PBE predicts that neutral interstitial S (S_i) in Ga1 In1 S3 (space group R32) (30-atom cell, μi = μi(pure element)) has a formation energy of 1.38 eV.
MACE-MPA-0 (machine-learned potential) gives a neutral vacancy on the In sublattice (V_In) (site 2 of 3) in Al1 In3 O6 (space group R3) (40-atom cell, μi = μi(pure element)) a formation energy of 6.95 eV.
PBE predicts that a neutral vacancy on the In sublattice (V_In) in In3 Na1 P4 Sr1 (space group P-43m) (36-atom cell, μi = μi(pure element)) has a formation energy of 3.11 eV.
LAK gives a neutral vacancy on the O sublattice (V_O) (site 2 of 3) in F5 Fe4 O3 (space group Amm2) (24-atom cell, μi = μi(pure element)) (remark: doubtful: it includes the strain energy of another functional's geometry) a formation energy of 4.70 eV.
vdW-DF-cx gives a neutral vacancy on the Hf sublattice (V_Hf) (site 1 of 2) in Ge1 Hf2 O8 Si1 (space group I-4) (24-atom cell, μi = μi(pure element)) (remark: doubtful: it includes the strain energy of another functional's geometry) a formation energy of 17.03 eV.
PBE gives a neutral vacancy on the Ti sublattice (V_Ti) in O1 Ti3 (space group P-31c) (Ti-rich case, periodic cell with 48 atoms) a formation energy of 2.77 eV.
r2SCAN predicts that a neutral vacancy on the Au sublattice (V_Au) in Au2 Bi1 (space group Fd-3m) (Bi-rich case, periodic cell with 24 atoms) (remark: doubtful) has a formation energy of 0.61 eV.
PBEsol predicts that a neutral In-on-Ga antisite (In_Ga) (next to 1 N) in As1 Ga1 In1 N1 (space group P3m1) (32-atom cell, μi = μi(pure element)) (remark: doubtful) has a formation energy of 1.12 eV.
PET-OMAD-S (machine-learned potential) predicts that a neutral Sb-on-In antisite in InGa2As2Sb (space group P3m1) (24-atom cell, from the pure elements) has a formation energy of 1.44 eV.
PBE predicts that a neutral vacancy on the O sublattice (V_O) (next to 1 Nb) in Li2 Nb1 O6 Ta1 (space group Amm2) (30-atom cell, μi = μi(pure element)) has a formation energy of 5.32 eV.
PBE gives a neutral P vacancy in TaP2 (space group I4/mmm) (27-atom cell, P-rich) a formation energy of -0.55 eV.
PBEsol predicts that a neutral O vacancy (site 3 of 4) in GeSi3O8 (space group C2) (24-atom cell, from the pure elements) has a formation energy of 5.10 eV.
LDA gives a neutral vacancy on the W sublattice (V_W) in Mo1 S1 Se3 W1 (space group P3m1) (24-atom cell, μi = μi(pure element)) (remark: doubtful: it includes the strain energy of another functional's geometry) a formation energy of 5.26 eV.
PBE predicts that a neutral Pt-on-Te antisite (Pt_Te) (site 2 of 3) in Pt4 Se5 Te3 (space group P3m1) (36-atom cell, μi = μi(pure element)) (remark: doubtful: it includes the strain energy of another functional's geometry) has a formation energy of 0.67 eV.
MACE-MPA-0 (machine-learned potential) gives a neutral vacancy on the Ga sublattice (V_Ga) (site 3 of 4) in Al3 As7 Ga4 (space group Cm) (42-atom cell, μi = μi(pure element)) a formation energy of 2.75 eV.
SevenNet-0 (machine-learned potential) predicts that a neutral O interstitial defect (O_i) in orthorhombic PtSi (Pt-rich case, periodic cell with 32 atoms) has a formation energy of -0.35 eV.
PET-OMat-S (machine-learned potential) predicts that a neutral N interstitial defect (N_i) in hcp Cu (space group P63/mmc) (36-atom cell, μi = μi(pure element)) has a formation energy of 1.62 eV.
PBEsol gives a neutral vacancy on the Al sublattice (V_Al) (site 4 of 4) in Al2 Ga1 In1 N4 (space group Cm) (32-atom cell, μi = μi(pure element)) a formation energy of 9.12 eV.
r2SCAN gives a neutral vacancy on the Si sublattice (V_Si) in Ge1 O8 Si1 Th2 (space group I-4m2) (48-atom cell, μi = μi(pure element)) a formation energy of 16.27 eV.
MACE-MPA-0 (machine-learned potential) predicts that a neutral Zn vacancy (12-fold site) in Cu5Zn8 (space group I-43m) (26-atom cell, Zn-rich) has a formation energy of 0.56 eV.
PBE predicts that a neutral O vacancy in IrO2 (space group P42/mnm) (24-atom cell, O-rich) has a formation energy of 3.29 eV.
r2SCAN gives a neutral vacancy on the P sublattice (V_P) in As1 P1 Pd2 Sr1 (space group I4mm) (25-atom cell, μi = μi(pure element)) a formation energy of 1.50 eV.
PW91 gives a neutral N-on-C antisite (N_C) in C1 Hf3 N2 (space group I4/mmm) (30-atom cell, μi = μi(pure element)) (remark: doubtful: it includes the strain energy of another functional's geometry) a formation energy of -1.37 eV.
PBE predicts that a neutral vacancy on the In sublattice (V_In) in Cd1 Ga1 In1 O4 (space group Imma) (28-atom cell, μi = μi(pure element)) has a formation energy of 7.97 eV.
SevenNet-0+D3(BJ) (machine-learned potential) gives a neutral vacancy on the Cd sublattice (V_Cd) in Cd1 K1 Sb1 (space group P4/nmm) (24-atom cell, μi = μi(pure element)) a formation energy of 0.79 eV.
PBEsol+D3(BJ) predicts that a neutral vacancy on the F sublattice (V_F) in L-SbOF (24-atom cell, μi = μi(pure element)) (remark: doubtful: it includes the strain energy of another functional's geometry) has a formation energy of 4.52 eV.
PBE+D3(BJ) gives a neutral Se vacancy in 2H-WSe2 (space group P63/mmc) (24-atom cell, Se-rich) a formation energy of 3.22 eV.
PBEsol predicts that neutral interstitial Al (Al_i) in Al1 In1 O3 (space group P63/mmc) (30-atom cell, μi = μi(pure element)) (remark: doubtful) has a formation energy of 3.79 eV.
PBE+D4 predicts that neutral interstitial Br (Br_i) in Al1 Br4 Cs1 (space group Pnma) (24-atom cell, μi = μi(pure element)) (remark: doubtful: it includes the strain energy of another functional's geometry) has a formation energy of 0.33 eV.
PET-OMat-S (machine-learned potential) gives a neutral Fe vacancy in NiFe (space group R-3m) (32-atom cell, Ni-rich) a formation energy of 1.55 eV.
PET-MAD-S 1.6+D3(BJ) (machine-learned potential) gives a neutral vacancy on the Hg sublattice (V_Hg) in Cd1 Hg1 S1 Se1 (space group P3m1) (36-atom cell, μi = μi(pure element)) a formation energy of 2.04 eV.
r2SCAN+rVV10 predicts that a neutral vacancy on the S sublattice (V_S) in Fe1 S1 (space group P4/nmm) (Fe-rich case, periodic cell with 32 atoms) (remark: doubtful: it includes the strain energy of another functional's geometry) has a formation energy of 0.59 eV.